DFT results

Compound  Space group  Method  Enthalpy of formation [eV per atom]
monoclinic NaCa6GdF16  Cm  r2SCAN  -4.13